Crystal & Theory & Remark & Neutral-defect formation energy with μ_Sn from α-Sn [eV] & E_form of the neutral defect, Sn-rich [eV] & E_form of the neutral defect, S-rich [eV] \\
\hline
a vacancy of Sn in free-standing monolayer SnS (puckered) & r²SCAN+rVV10 & not checked against measurements & 1.56 & 1.56 & 0.79 \\